compound, symmetry, system, method, theoretical energy gap [eV], lab value
beta-LiGaO₂, -, -, r²SCAN0, 6.32, band gap = 5.2 eV
orthorhombic Cs₂CuNbSe₄, Fddd, r2SCAN+rVV10 optimized structure, G0W0 from PBE, 2.85, -